Computed values

crystal & symmetry & case & method & remark & maximum zone-center phonon frequency (no LO-TO splitting) [cm-1] \\
\hline
CSiY₃ & Pm3̄m, no. 221 & - & MACE-MPA-0 (machine-learned potential) & without LO-TO splitting & 338 \\
CaIrMnSi₂ (calcium iridium manganese silicide) & I4̄m2, no. 119 & - & HSE06 & without LO-TO splitting & 386 \\
InGaTe₂ (indium gallium telluride) & I4/mcm, no. 140 & under uniaxial strain of -1.5% in the [100] direction, other dimensions fixed & GGA-PBEsol & without LO-TO splitting & 219 \\
Sr2SiGeO6 & P21 & - & GGA-PBEsol & without LO-TO splitting & 1004 \\
L12 HfIr₃ & - & - & GGA-PBEsol & without LO-TO splitting & 179 \\
MgCdSn2As4 & I-4 & - & GGA-PBEsol & without LO-TO splitting & 284 \\
CdMg₄O₅ (cadmium magnesium oxide) & I4̄m2, no. 119 & shear strain of +2.25% between the [001] and [100] directions & r²SCAN & without LO-TO splitting & 659 \\
CsCl-type RuSi & Pm3̄m, no. 221 & under uniaxial strain of -3.6% in the [111] direction, other dimensions fixed & GGA-PBEsol & without LO-TO splitting & 333 \\
MgZn4Se4Te & Cm & - & r²SCAN & without LO-TO splitting & 293 \\
Cd3HgTe4 & R3m & at 2 GPa & PET-MAD-S 1.6 (machine-learned potential) & without LO-TO splitting & 166 \\
L12 NbRu3 & Pm-3m & -1% uniaxial strain along [001] & r²SCAN & without LO-TO splitting & 204 \\
L10 AuCu & P4/mmm & -2.4% uniaxial strain along [001], other dimensions held & GGA-PBEsol & without LO-TO splitting & 217 \\
ZrAuGe₂ (zirconium gold germanide) & P4/nmm, no. 129 & at the lattice parameters of ZrCuGe₂ & r²SCAN & without LO-TO splitting & 258 \\
Ba2Nb2O7 & C2/m & +1.5% uniaxial strain along [010] & r²SCAN & without LO-TO splitting & 891 \\
GaSnSe₃ (gallium tin selenide) & P3̄1m, no. 162 & biaxially strained by -0.75% in the (0001) plane & r2SCAN+D3(BJ) & without LO-TO splitting & 246 \\
Cu2NiCo & P4/mmm & - & MACE-MPA-0 (machine-learned potential) & without LO-TO splitting & 249 \\